| Crystal | Space group | System | Functional | Result |
|---|---|---|---|---|
| Cr2 Rh5 Ru5 | Pmma | 2:2 superlattice | DFT (r2SCAN) | average distance from Ru to its 12 nearest neighbors 2.662 Å |
| In1 N2 Sc1 | Pmn2_1 | 2:2 superlattice | hybrid DFT (HSE06) | calculated energy gap 2.51 eV |